First-principles data

monoclinic TiSi2O6 [C2] | SevenNet-0 (machine-learned potential) | enthalpy of mixing ΔH_mix from the P3221 end members SiO2 and TiO2: -0.323 meV per atom